Simulation summary

AlCrSbO6 (space group P-31c); DFT-PBE; average volume per atom 10.1 Å3/atom
CrZnSbTe (space group R3m); DFT-r2SCAN; average volume per atom 24.9 Å3/atom